DFT results

Q: What does HSE give for monoclinic Tl2Pb2NpO6 (space group C2/m)?
A: The calculated Eg (direct) is 2.86 eV.